LuScInF₇ (Amm2, orthorhombic) by SevenNet-0 (machine-learned potential) (remark: doubtful: the cell and its end members may not have kept one structure) -> ΔE_mix vs. Cmmm Sc₂InF₇ and Cmmm Lu₂InF₇ 2.947 meV per atom